With r2SCAN, we obtain for Ta on Ga's site in wurtzite GaN [P63mc] (charge +2, atom: Ga with 4 N at 1.92 to 2.03 Å, 3.3 Å from the defect) a ground-state Bader charge of Ga of 1.62 e and a defect-induced change in the Bader charge on gallium of 0.01 e.